compound	space group	case	theory	remark	equilibrium activation energy for diffusion by the Ni vacancy mechanism, relative to its most stable site (Ni-rich limit) [eV]	Si-rich equilibrium activation enthalpy of diffusion via V_Ni, with its most stable site as the zero of energy [eV]
dinickel silicide	Pnma, No. 62	La impurity, rich limits from the elemental reference phases or the onset of spontaneous vacancy formation, neglecting secondary compound phases	RPBE on r2SCAN geometries	the same calculation in r2SCAN missed its lab check; this route is in doubt	3.90	0.99
nickel disilicide	Fm-3m, No. 225	Fe impurity, rich limits from the elemental reference phases or the onset of spontaneous vacancy formation, neglecting secondary compound phases	PBEsol on r2SCAN geometries	the same calculation in r2SCAN missed its lab check	6.90	5.55